Simulation summary

| Crystal | Symmetry | Theory | Remark | Magnetic moment per atom [μB per atom] |
|---|---|---|---|---|
| Y₃SbO₆ | R-3, rhombohedral | HSEsol | - | 0.00 |
| LaGaSe₂ | Pm, monoclinic | r²SCAN+rVV10 | - | 0.00 |
| Li₃Sc₅S₈ | R-3m, rhombohedral | r²SCAN+rVV10 | - | 0.00 |
| MnIrO₄ | Cmmm, orthorhombic | r2SCAN | - | 0.35 |
| Cu₂Au₆Ga | P4₂/mnm, tetragonal | r2SCAN | - | 0.00 |
| Hf₄ZrN₄ | C2/m, monoclinic | r2SCAN | - | 0.00 |
| PrAg3Te3 | R-3 | r2SCAN | 4f moments left out | 0.00 |
| FeHf₁₄ZrO₃₂ | P1, triclinic | r²SCAN0 | the magnetic order is undecided | 0.08 |
| NaCl-type SrSe | - | HSE06 | - | 0.00 |
| CsBa₃Ga₅Se₁₀Cl₂ | P1, triclinic | r²SCAN+rVV10 | - | 0.00 |
| Mn₃Pd₄ | I4/mmm, tetragonal | r2SCAN | - | 0.00 |
| CrGa₄ | Im-3m, cubic | r2SCAN | - | 0.00 |
| Ag₁₈CuN₆Se₅O₁₈ | P3, trigonal | r2SCAN | the magnetic order is undecided | 0.10 |
| V₂Ga₅ | P4/mbm, tetragonal | r2SCAN | - | 0.00 |
| ZnAlSbTe | Pmn2₁, orthorhombic | HSE06+D3 | - | 0.00 |
| MgNiGa₂Cr₂O₈ | C2, monoclinic | r²SCAN+U | - | 0.00 |